DFT results

[HSE06] BN (No. 216), S-H pair (S_N–Hᵢ), charge +1, spin 1/2, about Cs symmetry, nucleus: N with 4 B at 1.53 to 1.57 Å, 3.6 Å from the atom with the most spin, mean of 2 alike (remark: this charge is never the stable one): isotropic ¹⁴N hfcc = 7.25 MHz, nitrogen-14 anisotropic hyperfine parameter (A∥ − a)/2 = 0.52 MHz, C_Q(¹⁴N) = -0.28 MHz, asymmetry parameter η = 0.30, Voronoi spin population of the atom = 0.010 electrons, site-projected net spin of s character (PAW sphere) = 0.002 electrons
[r²SCAN on HSE06 geometries] AlN, O-O pair (ON–ON), charge +1, spin 1/2, about Cs symmetry, nucleus: N with 4 Al at 1.88 Å, 3.59 Å from the atom with the most spin (remark: this charge is never the stable one; in a test radical the isotropic part was over 25% off the all-electron value): isotropic ¹⁴N hfcc = 39.8 MHz, nitrogen-14 anisotropic hyperfine parameter (A∥ − a)/2 = 3.19 MHz
[DD-PBE0 on HSE06 geometries] GaN, Rh interstitial (Rhᵢ), charge 0, spin 1/2, about C1 symmetry, nucleus: N with 3 Ga at 1.85 to 2.10 Å and 1 Rh at 1.92 Å, 1.92 Å from the atom with the most spin: isotropic ¹⁴N hfcc = 9.05 MHz, nitrogen-14 anisotropic hyperfine parameter (A∥ − a)/2 = 12.9 MHz, Voronoi spin population of the atom = 0.251 electrons
[PBEsol on HSE06 geometries] beta-Si3N4 (P63/m), vanadium (V, which isn't a vacancy) on Si's site, charge 0, spin 1/2, about Cs symmetry, nucleus: N with 3 Si at 1.73 to 1.74 Å, 4.22 Å from the atom with the most spin, mean of 2 alike: isotropic ¹⁴N hfcc = 1.05 MHz, nitrogen-14 anisotropic hyperfine parameter (A∥ − a)/2 = 0.13 MHz, C_Q(¹⁴N) = -2.17 MHz, Voronoi spin population of the atom = 0.002 electrons